{"compound": "WReS3Te", "space_group": "P3m1", "method": "DFT-LDA", "total magnetic moment per atom [μB/atom]": 0.00}
{"compound": "HfTi2VO8", "space_group": "Pmmm", "system": "+2% uniaxial strain along [001]", "method": "r2SCAN meta-GGA", "total magnetic moment per atom [μB/atom]": 0.08}
{"compound": "NbCrN2", "space_group": "P4/mmm", "system": "uniaxial [001] strain of +1.6%, laterally clamped", "method": "GGA-PBEsol", "total magnetic moment per atom [μB/atom]": 0.58}
{"compound": "BiTiLa2O6", "space_group": "P4/mmm", "method": "GGA-PBE", "total magnetic moment per atom [μB/atom]": 0.06}
{"compound": "RuTiO4", "space_group": "P2_1/c", "system": "pressure: 10 GPa", "method": "rSCAN", "total magnetic moment per atom [μB/atom]": 0.33}
{"compound": "FeCr3Ag4O8", "space_group": "R-3m", "method": "r2SCAN meta-GGA", "total magnetic moment per atom [μB/atom]": 0.25}
{"compound": "NiMn3N", "space_group": "Pm-3m", "system": "uniaxial strain ∥ [001]: +1.5%", "method": "LDA (VWN)", "total magnetic moment per atom [μB/atom]": 0.00}
{"compound": "In3Au3Co2", "space_group": "P3m1", "system": "uniaxial strain ∥ [0001]: +1.5%", "method": "r2SCAN+rVV10", "total magnetic moment per atom [μB/atom]": 0.43}